First-principles data

formula  case  method  remark  mean ICOHP of the intact back bonds to Ga, In, Zn before the modification (surface O bonded to 1 H of the added atoms) [eV]  mean ICOHP of the intact back bonds to Ga, In, Zn after the modification (surface O bonded to 1 H of the added atoms) [eV]
InGaZnO4 (amorphous, initially bare) after HBr adsorption to a surface coverage of 6.0 per square nanometer  periodic surface cell, 1.16 nm² in area  r2SCAN+rVV10  a rebuilt layer, which a real surface needn't reach; from a provisional projection; one patch of a glass that a learned potential made  -5.16  -4.17